DFT results

## Cs4Ni3Cr3S8 (space group Cmm2)
PBE results
calculated smallest direct band-gap energy Eg,dir: 0.60 eV

## Au2O3 (gold(III) oxide) (space group Fdd2)
r2SCAN results
calculated smallest direct band-gap energy Eg,dir: 1.58 eV